Simulation summary

formula & symmetry & case & functional & remark & result \\
\hline
tetragonal CaNi$_{2}$Ge$_{2}$ & No. 139 & r2SCAN structure & LAK & - & ρ₀λ product along a (constant mean free path approximation) 9.04 ×10⁻¹⁶ Ω m²; ρλ along the c axis at constant λ 11.7 ×10⁻¹⁶ Ω m²; ρλ product (constant mean free path, from the direction-averaged conductivity) 9.77 ×10⁻¹⁶ Ω m² \\
hexagonal ScAuGe & No. 186 & r2SCAN structure & r2SCAN + SOC & its Fermi surface is small, so slight doping could change this greatly & ρ₀λ product along a (constant mean free path approximation) 153 ×10⁻¹⁶ Ω m²; ρλ along the c axis at constant λ 165 ×10⁻¹⁶ Ω m²; ρλ product (constant mean free path, from the direction-averaged conductivity) 157 ×10⁻¹⁶ Ω m² \\
K2Mg5Sn3 & I4/mmm & r2SCAN structure & r2SCAN & - & ρ₀λ product along a (constant mean free path approximation) 48.3 ×10⁻¹⁶ Ω m²; ρλ along the c axis at constant λ 555 ×10⁻¹⁶ Ω m²; ρλ product (constant mean free path, from the direction-averaged conductivity) 69.4 ×10⁻¹⁶ Ω m² \\
rock-salt TiC & Fm-3m & r2SCAN structure & r2SCAN & - & resistivity–mean free path product, constant-λ approximation 23.3 ×10⁻¹⁶ Ω m² \\
Ba3Hg10In & Immm & r2SCAN structure, axes a < b < c & LAK & - & ρ₀λ product along a (constant mean free path approximation) 23.5 ×10⁻¹⁶ Ω m²; product of bulk resistivity and electron mean free path for current along b, with constant mean free path 38.3 ×10⁻¹⁶ Ω m²; ρλ along the c axis at constant λ 28.6 ×10⁻¹⁶ Ω m²; ρλ product (constant mean free path, from the direction-averaged conductivity) 29.0 ×10⁻¹⁶ Ω m² \\
hexagonal SrPd$_{5}$ & No. 191 & - & LAK & not checked against measurements & ρ₀λ product along a (constant mean free path approximation) 13.6 ×10⁻¹⁶ Ω m²; ρλ along the c axis at constant λ 7.52 ×10⁻¹⁶ Ω m²; direction-averaged ρ₀λ product (constant mean free path approximation) 10.7 ×10⁻¹⁶ Ω m² \\
monoclinic Ba$_{3}$Cd$_{2}$Sb$_{4}$ & No. 12 & r2SCAN structure, axes b < c < a & r2SCAN + SOC & without dispersion, so weakly bound layers or chains may lie too far apart; its Fermi surface is small, so slight doping could change this greatly & ρλ product (constant mean free path, from the direction-averaged conductivity) 218 ×10⁻¹⁶ Ω m² \\
Zr5Al3C & P63/mcm & r2SCAN structure & r2SCAN + SOC & - & ρ₀λ product along a (constant mean free path approximation) 42.8 ×10⁻¹⁶ Ω m²; ρλ along the c axis at constant λ 7.51 ×10⁻¹⁶ Ω m²; ρλ product (constant mean free path, from the direction-averaged conductivity) 16.7 ×10⁻¹⁶ Ω m² \\
orthorhombic YVB$_{4}$ & No. 55 & r2SCAN structure, axes c < a < b & r2SCAN & - & ρ₀λ product along a (constant mean free path approximation) 73.0 ×10⁻¹⁶ Ω m²; product of bulk resistivity and electron mean free path for current along b, with constant mean free path 41.4 ×10⁻¹⁶ Ω m²; ρλ along the c axis at constant λ 31.6 ×10⁻¹⁶ Ω m²; ρλ product (constant mean free path, from the direction-averaged conductivity) 43.2 ×10⁻¹⁶ Ω m² \\
hexagonal YRh$_{3}$ & No. 194 & r2SCAN structure & r2SCAN + SOC & - & ρ₀λ product along a (constant mean free path approximation) 12.0 ×10⁻¹⁶ Ω m²; ρλ along the c axis at constant λ 17.6 ×10⁻¹⁶ Ω m²; ρλ product (constant mean free path, from the direction-averaged conductivity) 13.5 ×10⁻¹⁶ Ω m² \\
hexagonal ScCuGe & No. 189 & r2SCAN structure & r2SCAN + SOC & - & ρ₀λ product along a (constant mean free path approximation) 83.1 ×10⁻¹⁶ Ω m²; ρλ along the c axis at constant λ 33.9 ×10⁻¹⁶ Ω m²; ρλ product (constant mean free path, from the direction-averaged conductivity) 56.0 ×10⁻¹⁶ Ω m² \\
LiAg & I41/amd & r2SCAN structure & PBEsol & the lattice has imaginary phonons at 295 K in one or more functionals & ρ₀λ product along a (constant mean free path approximation) 10.7 ×10⁻¹⁶ Ω m²; ρλ along the c axis at constant λ 11.0 ×10⁻¹⁶ Ω m²; ρλ product (constant mean free path, from the direction-averaged conductivity) 10.8 ×10⁻¹⁶ Ω m² \\
Chevrel-phase YMo$_{6}$S$_{8}$ & No. 148 & r2SCAN structure & r2SCAN & - & ρ₀λ product along a (constant mean free path approximation) 103 ×10⁻¹⁶ Ω m²; ρλ along the c axis at constant λ 23.0 ×10⁻¹⁶ Ω m²; ρλ product (constant mean free path, from the direction-averaged conductivity) 47.6 ×10⁻¹⁶ Ω m² \\
hexagonal Zr$_{5}$Pb$_{3}$Te & No. 193 & r2SCAN structure & PBEsol & - & ρ₀λ product along a (constant mean free path approximation) 51.0 ×10⁻¹⁶ Ω m²; ρλ along the c axis at constant λ 27.6 ×10⁻¹⁶ Ω m²; ρλ product (constant mean free path, from the direction-averaged conductivity) 39.7 ×10⁻¹⁶ Ω m² \\
orthorhombic barium monogermanide & No. 63 & r2SCAN structure, axes c < a < b & PBEsol & - & ρ₀λ product along a (constant mean free path approximation) 56.3 ×10⁻¹⁶ Ω m²; product of bulk resistivity and electron mean free path for current along b, with constant mean free path 133 ×10⁻¹⁶ Ω m²; ρλ along the c axis at constant λ 32.2 ×10⁻¹⁶ Ω m²; ρλ product (constant mean free path, from the direction-averaged conductivity) 53.2 ×10⁻¹⁶ Ω m² \\
tetragonal SrNi$_{2}$Sb$_{2}$ & No. 139 & r2SCAN structure & PBEsol & - & ρ₀λ product along a (constant mean free path approximation) 15.7 ×10⁻¹⁶ Ω m²; ρλ along the c axis at constant λ 12.3 ×10⁻¹⁶ Ω m²; ρλ product (constant mean free path, from the direction-averaged conductivity) 14.4 ×10⁻¹⁶ Ω m² \\
monoclinic Zr$_{7}$As$_{4}$ & No. 12 & r2SCAN structure, axes b < c < a & r2SCAN & - & ρλ product (constant mean free path, from the direction-averaged conductivity) 28.5 ×10⁻¹⁶ Ω m² \\
C14 MoBe$_{2}$ & No. 194 & r2SCAN structure & LAK & - & ρ₀λ product along a (constant mean free path approximation) 19.3 ×10⁻¹⁶ Ω m²; ρλ along the c axis at constant λ 12.0 ×10⁻¹⁶ Ω m²; ρλ product (constant mean free path, from the direction-averaged conductivity) 16.0 ×10⁻¹⁶ Ω m² \\
half-Heusler MgCuSb & F-43m & r2SCAN structure & HSE06 & - & resistivity–mean free path product, constant-λ approximation 66.0 ×10⁻¹⁶ Ω m² \\
orthorhombic platinum monosilicide & No. 62 & r2SCAN structure, axes b < a < c & PBEsol & the lattice has imaginary phonons at 295 K in one or more functionals & ρ₀λ product along a (constant mean free path approximation) 15.8 ×10⁻¹⁶ Ω m²; product of bulk resistivity and electron mean free path for current along b, with constant mean free path 16.9 ×10⁻¹⁶ Ω m²; ρλ along the c axis at constant λ 18.8 ×10⁻¹⁶ Ω m²; ρλ product (constant mean free path, from the direction-averaged conductivity) 17.1 ×10⁻¹⁶ Ω m² \\
hexagonal Lu$_{5}$Sn$_{3}$ & No. 193 & r2SCAN structure & HSE06 & - & ρ₀λ product along a (constant mean free path approximation) 44.5 ×10⁻¹⁶ Ω m²; ρλ along the c axis at constant λ 31.4 ×10⁻¹⁶ Ω m²; ρλ product (constant mean free path, from the direction-averaged conductivity) 39.0 ×10⁻¹⁶ Ω m² \\
tetragonal tetraberyllium boride & No. 129 & r2SCAN structure & HSE06 & - & ρ₀λ product along a (constant mean free path approximation) 11.5 ×10⁻¹⁶ Ω m²; ρλ along the c axis at constant λ 27.0 ×10⁻¹⁶ Ω m²; ρλ product (constant mean free path, from the direction-averaged conductivity) 14.2 ×10⁻¹⁶ Ω m² \\
orthorhombic Mg$_{2}$Hg & No. 62 & r2SCAN structure, axes b < a < c & r2SCAN & - & ρ₀λ product along a (constant mean free path approximation) 12.7 ×10⁻¹⁶ Ω m²; product of bulk resistivity and electron mean free path for current along b, with constant mean free path 12.8 ×10⁻¹⁶ Ω m²; ρλ along the c axis at constant λ 12.6 ×10⁻¹⁶ Ω m²; ρλ product (constant mean free path, from the direction-averaged conductivity) 12.7 ×10⁻¹⁶ Ω m² \\
ZrPtGa & P-62m & r2SCAN structure & r2SCAN + SOC & - & ρ₀λ product along a (constant mean free path approximation) 511 ×10⁻¹⁶ Ω m²; ρλ along the c axis at constant λ 9.64 ×10⁻¹⁶ Ω m²; ρλ product (constant mean free path, from the direction-averaged conductivity) 27.9 ×10⁻¹⁶ Ω m² \\